First-principles data

C1 Nb2 S1 Se1, 2D form by MVS (remark: doubtful) => work function 5.40 eV
Mg4MnSTe4 (space group I-4), (100) surface, 4.9 Å film by HSE06 hybrid DFT => net moment 0.50 μB per atom